Computed values

## AlN, complex of calcium replacing aluminum and titanium replacing aluminum (Ca_Al–Ti_Al), charge -1, spin 1/2, about Cs symmetry, nucleus: Al with 4 N at 1.86 to 1.90 Å, 3.12 Å from the atom with the most spin, mean of 2 alike
PBEsol on HSE06 geometries results
remark: the isotropic part lacks core polarization
isotropic ²⁷Al hyperfine coupling a: 9.08 MHz
axial ²⁷Al hyperfine coupling b (A∥ = a + 2b): 1.14 MHz

## α-Al2O3 (R-3c), platinum interstitial (Pt_i), charge -1, spin 1/2, about C1 symmetry, nucleus: Al with 5 O at 1.79 to 2.07 Å, 2.31 Å from the atom with the most spin
r²SCAN on HSE06 geometries results
remark: this charge is never the stable one; the isotropic part lacks core polarization
isotropic ²⁷Al hyperfine coupling a: 104 MHz
axial ²⁷Al hyperfine coupling b (A∥ = a + 2b): 5.84 MHz